First-principles data

| Compound | Case | Method | Result |
|---|---|---|---|
| α-quartz SiO2(0001) (9.7 geminal silanols per nm²) with adsorbed InCl3 | undissociated, 0.70 molecules/nm² | r2SCAN+rVV10 | E_def,surf 0.47 eV; adsorbate strain energy (distortion/interaction analysis) 0.17 eV; interaction energy of adsorbate and substrate frozen in their adsorbed geometries -1.94 eV; nonlocal correlation contribution to the adsorption energy (dispersion) -0.33 eV; adsorption ΔZPE 0.02 eV; highest-frequency harmonic mode of the adsorbate 379 cm⁻¹ |
| SiH(NMe2)3 adsorbed on Si(110), with one H on each top Si atom | undissociated, 0.80 molecules/nm² | r2SCAN+rVV10 | E_def,surf 0.01 eV; adsorbate strain energy (distortion/interaction analysis) 0.01 eV; interaction energy of adsorbate and substrate frozen in their adsorbed geometries -0.53 eV; nonlocal correlation contribution to the adsorption energy (dispersion) -0.40 eV |